First-principles data

## Ga2 N1 P1 (space group P$\bar{6}$m2, no. 187)
DFT-LDA results
remark: doubtful
density of states within about 0.2 eV of the Fermi level: 0.068 states/eV per atom

## Ga2 In2 Se3 Te1 (space group P3m1, no. 156)
SevenNet-0+D3(BJ) (machine-learned potential) results
volume: 28.3 Å³/atom

## Ag1 Al1 S1 Se1 (space group R3m, no. 160), -1.5% (0001) biaxial strain
DFT (PBE) results
lattice constant a: 4.025 Å
lattice constant c: 20.31 Å
density: 4.299 g/cm³
mean distance to the nearest neighbour: 2.331 Å
shortest distance from S to its first shell of neighbours: 2.155 Å
longest distance from S to its first shell of neighbours: 2.155 Å

## NiAl2 (space group P-3m1), -1.6% uniaxial strain along [0001]
rev-vdW-DF2 results
density of states within about 0.2 eV of the Fermi level: 0.418 states/eV per atom

## Hf3 O8 Ti1 (space group I$\bar{4}$2m, no. 121)
r2SCAN meta-GGA results
mean electronic relative permittivity: 5.037
long-wavelength refractive index (mean over directions): 2.244
birefringence (extraordinary less ordinary index): -0.121

## Cs2Al2SO3 (space group R-3m)
HSE06@PBE results
calculated smallest direct gap: 4.774 eV

## Al1 O6 Y3 (space group R3, no. 146)
MACE-MPA-0 (machine-learned potential) results
elastic constant C44: 71.06 GPa
Poisson's ratio (Hill average): 0.303
longitudinal speed of sound in a polycrystal: 6.970 km/s
transverse speed of sound in a polycrystal: 3.705 km/s
elastic Debye temperature: 524.1 K

## Ge4 S1 Se3 (space group Pc, no. 7)
r2SCAN meta-GGA results
remark: doubtful: it includes the strain energy of another functional's geometry
energy relative to the Pm order: -0.514 meV/atom